Calculated properties

the gas-phase ion-pair formation e⁻ + PdOBr → PdBr⁺ + O⁻ + e⁻
functional: CCSD(T)//ωB97X-D3(BJ)
remark: not checked against measurements
thermochemical threshold energy at 0 K: 10.42 eV

the gas-phase dissociative ionization e⁻ + C2H5Cl → CH2Cl + CH3⁺ + 2 e⁻, parent molecule: chloroethane
functional: B2GP-PLYP-D3(BJ)//ωB97X-D3(BJ)
remark: this method's mean absolute error is over its lab check's limit
thermochemical threshold energy at 0 K: 13.46 eV

hydroxylated α-Al2O3(0001), with 15.3 bridging OH per nm², N atom (in C4H12NSi; bonded to 2 C and Si; accepting an H bond from O) of the adsorbed product of the step O-H* + SiH2(NEt2)2 → O-SiH2(NEt2)* + HNEt2, coverage 0.73 per nm²
functional: PBEsol ΔSCF on r2SCAN+rVV10 geometries
remark: its lab check passed, but had no case like this; the product may have lower forms
core-level N 1s binding energy (from the vacuum level of the adsorbate-free surface, calibrated to one measured line): 402.95 eV

Si₀.₅Ge₀.₅(001)-(2×1) with H background coverage around the reaction site, fully strained to Si (−2.0%), reaction SiH2Cl2(g) → SiH2Cl* + Cl* (dissociative adsorption) at the two atoms of one dimer (bare Ge and bare Ge), lateral cell area of 2.36 nm²
functional: rev-vdW-DF2//r2SCAN+rVV10
remark: r2SCAN+rVV10 missed its lab check on barriers; one random arrangement of the alloy
activation barrier (from the adsorbed state): 0.53 eV
transition-state energy (relative to the separated reactants): 0.11 eV
reverse barrier: 1.38 eV
overall barrier (largest rise from any state to a later one): 0.53 eV

oxidation of the Si-Si bond in the SiGe cluster model Si(GeH₃)₂(OH)-SiH₃ by aqueous H₂O₂, microsolvated by 3 additional H2O, c(etchant) = 1 mol/L, oxidation in multiple steps
functional: r2SCAN-D4/SMD//B3LYP-D4
remark: this method missed its lab check; in ωB97M-V/SMD it lies below a neighboring minimum, so is no barrier from that side
Gibbs energy of the first transition state relative to the separated reactants (Si-O forms and H transfer, 25 °C): 57.3 kJ/mol

elementary step SiHCl₃* + * → SiHCl₂* + Cl* on Mo₃Si(110) with Si termination
functional: r2SCAN+rVV10//rev-vdW-DF2
remark: not checked against measurements
reaction energy (each species adsorbed separately): -0.93 eV

Σ3 (441)/(225)[1-10] ATGB in fcc Au
functional: DFT-r2SCAN
remark: not checked against measurements
work of separation: 1.89 J/m²

4H-SiC(0001) with one Si–H bond at every outermost Si atom, band of the symmetric C-H stretch of CH3 bonded to Si (3 modes per cell) at the reacting site after the step Si-H* + SiMe3(NMe2) → Si-SiMe3* + HNMe2, A_cell = 1.0 nm²
functional: rev-vdW-DF2
remark: the product may have lower forms
mean length of the stretching bonds: 1.104 Å

neutral aqueous hydrolysis of Si(GeH₃)₃–GeH₃ (a cluster mimicking SiGe) at the Si–Ge bond, direct pathway with no adduct intermediate, in pure water, 3 extra water molecules treated explicitly
functional: ωB97M-V/SMD//B3LYP-D4
remark: this method missed its lab check; no saddle was found, so a constrained structure stands in for it
Gibbs energy of the first transition state relative to the separated reactants (Si-O forms, Si-Ge breaks and H transfer, 25 °C): 136.5 kJ/mol

Ge on the Si site near the a-SiO₂/a-InGaZnO₄ heterointerface (interface model 2), a-SiO₂ side of interface 1, d = 2.5 Å
functional: HISS
remark: one site in one model; shallow levels aren't counted
stable charge across the gap of amorphous InGaZnO4: 0.00 e

fluorine loss from adsorbed SiHF₂ (SiHF₂* → SiHF* + F*) on the Si/Ti-terminated C54-TiSi₂(131) slab with bulk axes a < b < c
functional: rev-vdW-DF2
remark: not checked against measurements
reaction energy (each species adsorbed separately): -0.36 eV

an isolated pair of neutral Os and Bi atoms, lowest electronic state found, relative to the separate atoms
functional: scalar-relativistic PBE0
remark: not checked against measurements; lacks spin-orbit coupling, which matters here
interaction energy (2 Å apart): 1.471 eV
interaction energy (2.2 Å apart): -1.370 eV
interaction energy (2.4 Å apart): -2.108 eV

N-for-O substitution in amorphous In-Ga oxide with 2 In to every 1 Ga, site: O, original bonds: O–Ga 1.86 Å, O–Ga 1.94 Å, O–In 2.26 Å
functional: DFT-r2SCAN
remark: a learned potential made the glass; not checked against measurements, and a related check on crystals missed; one site in one model
transition level above valence band (+1/-1): 1.02 eV

substitutional Ca on the Li site at the 180° (11-20) domain wall of LiNbO₃ (R3c), Y wall, defect charged +1, at (0.25, 0.25, 0.25) of the rhombohedral cell of the unpolarized parent, 82 Å² of wall for each defect
functional: LDA on r2SCAN+rVV10 geometries
remark: not checked against measurements; uncorrected for its images' field, which can attract the wall
binding energy to the wall (positive if they attract): 0.028 eV
size of its energy difference between the two domains: 0.003 eV

dissociative electron capture by gaseous TaHCl to give TaH⁻ and atomic chlorine
functional: ωB97M-V//ωB97X-D3(BJ)
remark: not checked against measurements; a ground state's spin is unsure
thermochemical threshold energy at 0 K: 4.02 eV

Si_Ni substitution at the CSL Σ7 (321)[-111] symmetric tilt boundary in NiAl (CsCl structure), solute replacing Ni at 0.5 Å from the GB plane, coverage of 1 atom per 0.92 nm²
functional: DFT-r2SCAN
remark: not checked against measurements
segregation energy from a substitutional site in bulk NiAl (negative if bound): -0.69 eV

α-cristobalite SiO₂(101) surface with 4.9 single silanols/nm², etch step (*O)3SiBr + HF(g) + H2O(g) → (*O)2SiBrF + *OH + H2O(g) (HF breaking the Si-O back bond, with H2O as the proton's relay), 1.63 nm² slab model
functional: HSE06-D3(BJ)//r2SCAN+rVV10 with a CCSD(T) cluster correction
remark: r2SCAN+rVV10 missed its lab check on barriers
activation barrier (from the adsorbed state): 1.61 eV
transition-state energy (relative to the separated reactants): 0.42 eV
reverse barrier (from an intermediate): 0.46 eV

monoclinic hafnium(IV) oxide, Sn substitutional on Hf neighboring a vacant O site (Sn(Hf)–Va(O)), charge +1, spin 1/2, on the O site with 3 Hf at a mean 2.08 Å, about C1 symmetry, nucleus: Hf with 6 O at 2.01 to 2.21 Å, 3.38 Å from the atom with the most spin
functional: PBEsol on HSE06 geometries
remark: this charge is never the stable one
net spin on the atom (in its Voronoi cell): 0.032 electrons

amorphous InGaZnO4 of low density (5.53 g/cm³), Zn atom (with a share of the trapped electrons; neighbours O at 1.88 and 2.10 Å; nearest metal Ga at 2.50 Å; 1.52 Å from the defect) at an O vacancy (charge 0; the missing O was bonded to 2 In, 1 Ga and 1 Zn; nearest metals Zn at 1.5 Å, Ga at 1.6 Å, In at 2.3 Å, In at 2.6 Å and Zn at 3.8 Å)
functional: HSE06 ΔSCF on r2SCAN geometries
remark: not checked against measurements; a learned potential made the glass
core-level Zn 2p binding-energy shift (relative to its element's mean in the defect-free film): 0.51 eV

t-Hf₀.₅Zr₀.₅O₂ (110) slab in vacuum (P42/nmc, 2 cation layers), Miller indices referred to a 3.6 × 3.6 × 5.2 Å cell, alternating Hf and Zr planes, 2 H₂O adsorbed per 26 Å² cell on each surface
functional: r2SCAN+rVV10
remark: not checked against measurements; sensitive to the arrangement of H
magnitude of the difference between its faces' vacuum levels: 0.02 eV

antipolar orthorhombic (Pbca) Hf₀.₅Zr₀.₅O₂ doped with 6.25 cat.% La, charge-compensated by oxygen vacancies on 1.56% of the O sites, ε_xx = ε_yy = 0% referred to the polar phase's (111) plane, this phase's own lowest-energy orientation, one SQS realization, Hf₁₅Zr₁₅La₂O₆₃
functional: HSE06 on r2SCAN+rVV10 geometries
remark: not checked against measurements
calculated band gap (counting any defect levels): 5.15 eV

orthorhombic Hf₀.₅Zr₀.₅O₂(100)/amorphous SiO₂ stack, Si atom (bonded to 3 O at 1.64 to 1.65 Å and 1 Si at 2.41 Å; 1.4 Å from the defect's centre; 0.8 Å into the amorphous SiO2 from the interface) at an O vacancy (charge 0; 2.1 Å into the amorphous SiO2 from the interface) in a stack
functional: r2SCAN ΔSCF on HSE06 geometries
remark: atoms' shifts narrowly missed their lab check; one small model of the interface; the alloy is an ordered stand-in; the frozen core made Si's shifts 12% too large in test molecules
core-level Si 2p binding-energy shift (relative to the mean line inside the amorphous SiO2 without the defect): -1.21 eV

substrate-free ZrO₂ film 8 cation layers thick, cut parallel to the (011) plane of the monoclinic P21/c crystal, 3 HCl adsorbed on each surface per 38 Å² cell
functional: one-shot HSE06 on r2SCAN+rVV10 orbitals and geometries
remark: not checked against measurements; sensitive to the arrangement of H; the k-mesh can miss a band edge
electron affinity (from the bulk band edge, mean of both faces): 3.44 eV

Al adatom on Al/Lu-terminated C15 Al2Lu(110), non-reconstructed surface, lowest-γ termination
functional: DFT-PBEsol
remark: the same calculation in r2SCAN missed its lab check on pure metals' adatoms; a lower path may exist; this ideal face wouldn't be stable in equilibrium
migration barrier (across [-110]): 1.91 eV